With a mean-field microkinetic model on rev-vdW-DF2 (worse than guessing on published processes), we obtain for thermal-mode ALD of Al$_{3}$Ta, step 1 Ta(CH$_{3}$O)$_{5}$, step 2 Al(CH$_{3}$)$_{3}$, step 3 H$_{2}$, on the Al-terminated Al$_{3}$Ta(110) growth surface (doses: 10 Pa for 2 s then 100 Pa for 10 s then 100 Pa for 10 s, with 5 s purges) (remark: this model missed its lab check; the model has no sink for the precursor's carbon, so any that stays limits growth; saturation is unsure, as dense layers rebuild the surface; no growth of Al3Ta, with solid TaC favoured; that may be false, as this functional puts deposition too far uphill) a net growth per cycle (GPC) of Al at 200 °C of 0.00 atoms/nm² and a net growth per cycle (GPC) of Ta at 200 °C of 0.00 atoms/nm². Calculations on thermal ALD of CuAl2 on Al-terminated θ-CuAl2(001) from [CuCl]3, then Al(C2H5)3 (doses: 10 Pa for 2 s then 100 Pa for 10 s, with 5 s purges) with a mean-field microkinetic model on optB88-vdW//rev-vdW-DF2 (worse than guessing on published processes) (remark: this model missed its lab check; growth from the precursor alone may be false; saturation is unsure, as dense layers rebuild the surface; unlimited, CVD-like growth from an endless supply of gas, with solid C favoured; the amount may depend on the film's assumed reach; the co-reactant alone keeps depositing its own metal) yield a net growth per cycle (GPC) of Al at 300 °C of 110 atoms/nm² and a net growth per cycle (GPC) of Cu at 300 °C of 59 atoms/nm². Calculations on thermal ALD of NiAl on Al/Ni-terminated NiAl(110) from Ni(CH2CHCH2)Cp, then AlH3(N(CH3)3) (doses: 10 Pa for 2 s then 100 Pa for 10 s, with 5 s purges) with a mean-field microkinetic model on RPBE//rev-vdW-DF2 (worse than guessing on published processes) (remark: this model missed its lab check; the model has no sink for the precursor's carbon, so any that stays limits growth; the cycles deposit an excess of the co-reactant's metal; the co-reactant alone keeps depositing its own metal) yield a net growth per cycle (GPC) of Al at 100 °C of 460000 atoms/nm², a net growth per cycle (GPC) of Ni at 100 °C of 0.00 atoms/nm², a net growth per cycle (GPC) of Al at 200 °C of 1.2e+07 atoms/nm², a net growth per cycle (GPC) of Ni at 200 °C of 0.00 atoms/nm², a net growth per cycle (GPC) of Al at 300 °C of 1.2e+07 atoms/nm² and a net growth per cycle (GPC) of Ni at 300 °C of 0.00 atoms/nm². With a mean-field microkinetic model on r²SCAN+rVV10//rev-vdW-DF2 (worse than guessing on published processes), we obtain for thermal ALD of Al3Sc on Al/Sc-terminated Al3Sc(111) from ScBr3, then Al(CH3)3, then H2 (doses: 10 Pa for 2 s then 100 Pa for 10 s then 100 Pa for 10 s, with 5 s purges) (remark: this model missed its lab check; saturation is unsure, as dense layers rebuild the surface; no growth of Al3Sc, with solid Al4C3 favoured; that may be false, as this functional puts deposition too far uphill) a net growth per cycle (GPC) of Al at 100 °C of 0.00 atoms/nm² and a net growth per cycle (GPC) of Sc at 100 °C of 0.00 atoms/nm². Calculations on thermal ALD of TiAl on Al-terminated γ-TiAl(110) from Ti(CH3)Cl3, then AlH3(N(CH3)3) (doses: 10 Pa for 2 s then 100 Pa for 10 s, with 5 s purges) with a mean-field microkinetic model on optB88-vdW//rev-vdW-DF2 (worse than guessing on published processes) (remark: this model missed its lab check; growth from the precursor alone may be false; the model has no sink for the precursor's carbon, so any that stays limits growth; some by-products' volatility is assumed; saturation is unsure, as dense layers rebuild the surface; self-limited growth, off the film's composition, with solid TiH2 favoured; the amount may depend on the film's assumed reach) yield a net growth per cycle (GPC) of Al at 200 °C of 7.2 atoms/nm² and a net growth per cycle (GPC) of Ti at 200 °C of 3.8 atoms/nm². Calculations on thermal ALD of RuAl on Al-terminated RuAl(100) from Ru(acac)2(CO)2, then Al(CH3)3, then H2 (doses: 10 Pa for 2 s then 100 Pa for 10 s then 100 Pa for 10 s, with 5 s purges, acac: acetylacetonate) with a mean-field microkinetic model on r²SCAN+rVV10//rev-vdW-DF2 (worse than guessing on published processes) (remark: this model missed its lab check; the model has no sink for the precursor's carbon, so any that stays limits growth; saturation is unsure, as dense layers rebuild the surface; no growth of RuAl, with solid C favoured; that may be false, as this functional puts deposition too far uphill) yield a net growth per cycle (GPC) of Al at 200 °C of 0.00 atoms/nm² and a net growth per cycle (GPC) of Ru at 200 °C of 0.00 atoms/nm². With a mean-field microkinetic model on optB88-vdW//rev-vdW-DF2 (worse than guessing on published processes), we obtain for thermal ALD of RhAl on Al/Rh-terminated RhAl(110) from [RhCl(CO)2]2, then AlCl3, then H2 (doses: 10 Pa for 2 s then 100 Pa for 10 s then 100 Pa for 10 s, with 5 s purges) (remark: this model missed its lab check; growth from the precursor alone may be false; the model has no sink for the precursor's carbon, so any that stays limits growth; unlimited, CVD-like growth from an endless supply of gas, off the film's composition) a net growth per cycle (GPC) of Al at 400 °C of 0.00 atoms/nm² and a net growth per cycle (GPC) of Rh at 400 °C of 110 atoms/nm². Calculations on thermal ALD of Al3Ti on Al-terminated Al3Ti(110) from Ti(N(CH3)2)2Cl2, then Al(CH3)3 (doses: 10 Pa for 2 s then 100 Pa for 10 s, with 5 s purges) with a mean-field microkinetic model on rev-vdW-DF2 (worse than guessing on published processes) (remark: this model missed its lab check; growth from the precursor alone may be false; the model has no sink for the precursor's carbon, so any that stays limits growth; saturation is unsure, as dense layers rebuild the surface; the cycles deposit an excess of the co-reactant's metal, with solid C favoured; the co-reactant alone keeps depositing its own metal; the precursor alone deposits more if its residues can form a compound) yield a net growth per cycle (GPC) of Al at 400 °C of 3.5 atoms/nm² and a net growth per cycle (GPC) of Ti at 400 °C of 0.00 atoms/nm². With a mean-field microkinetic model on optB88-vdW//rev-vdW-DF2 (worse than guessing on published processes), we obtain for an AB-type thermal ALD process for CoAl on CoAl(110) terminated by both Al and Co atoms (A = Co(Me-amd)2, B = Al(CH$_{3}$)$_{3}$) (doses: 10 Pa for 2 s then 100 Pa for 10 s, with 5 s purges, Me-amd: N,N'-dimethylacetamidinate) (remark: this model missed its lab check; the model has no sink for the precursor's carbon, so any that stays limits growth; the cycles deposit an excess of the co-reactant's metal, with solid C favoured; the co-reactant alone keeps depositing its own metal) a net growth per cycle (GPC) of Al at 400 °C of 4.7 atoms/nm² and a net growth per cycle (GPC) of Co at 400 °C of 0.00 atoms/nm². With a mean-field microkinetic model on rev-vdW-DF2 (worse than guessing on published processes), we obtain for thermal ALD of IrAl on Al/Ir-terminated IrAl(110) using IrF$_{6}$ and then AlH(CH$_{3}$)$_{2}$ (doses: 10 Pa for 2 s then 100 Pa for 10 s, with 5 s purges) (remark: this model missed its lab check; some by-products' volatility is assumed; saturation is unsure, as dense layers rebuild the surface; by-products leave only because the model's crowding weakens their binding; the cycles deposit an excess of the co-reactant's metal, off the film's composition, with solid C favoured; the amount may depend on the film's assumed reach; the co-reactant alone keeps depositing its own metal; the outcome rests on a by-product's vapour pressure, which is very unsure) a net growth per cycle (GPC) of Al at 400 °C of 120 atoms/nm² and a net growth per cycle (GPC) of Ir at 400 °C of 2.7 atoms/nm².